With GW (G0W0 from PBE), we obtain for half-Heusler CoTiSb (biaxially strained by -0.75% in the (001) plane) a calculated lowest direct bandgap of 2.115 eV.

With AM05, we obtain for TeSe3O (P1) (+1% biaxial strain in the (010) plane) a calculated lowest direct bandgap of 1.518 eV.

Calculations on SnAg₃KSe₄ (P4̄3m, no. 215) with DD-r2SCANH yield a calculated lowest direct bandgap of 2.651 eV.

With DFT (PBEsol), we obtain for AuKCsAs (Ama2, no. 40) a lowest zone-center optical phonon frequency (negative if imaginary) of 39.11 cm^-1.